Co3GaGe2 [P6/mmm] (double counting: fixed, bands: r2scan, kelvin: 600) was studied in r2SCAN+DMFT at 600 K with a fixed double counting, where its magnetic-ion contribution to the states at the poorer edge of the DMFT gap (0 if there is no gap or a wide band sets it) equals 0.00 %.
Within PBEsol+DMFT at 600 K with a fixed double counting, Co5Si3 [I4/mcm] (double counting: fixed, bands: pbesol, kelvin: 600) is found to have a magnetic-ion contribution to the states at the poorer edge of the DMFT gap (0 if there is no gap or a wide band sets it) of 0.00 %.